Computed values

Calculations on the gas-phase dissociation Si(nPr)(OMe)3⁺ → Si(nPr)(OMe)2 + OCH3⁺ (rearranged) with ωB97M-V//ωB97X-D3(BJ) (remark: not checked against measurements) yield a dissociation energy at 0 K of 3.51 eV.